amorphous InGaZnO4 of low density (5.53 g/cm³), O atom (bonded to 1 In and 3 Zn; 3.48 Å from the defect) at an O vacancy holding two H (charge +2; as one H on metal and a hydroxyl; the missing O was bonded to 1 Ga and 2 Zn; nearest metals Ga at 2.1 Å, Zn at 2.2 Å, Zn at 2.5 Å, Zn at 3.3 Å and Ga at 3.9 Å) by r2SCAN meta-GGA (remark: not checked against measurements; a learned potential made the glass; without the cell's charged background, about 0.2 eV higher per unit of positive charge; with the core hole its sign may differ) -> initial-state O 1s binding energy relative to the average for oxygen in the defect-free film 0.29 eV, initial-state O 1s core-level shift (CLS) from the same atom's binding energy in the pristine structure 0.16 eV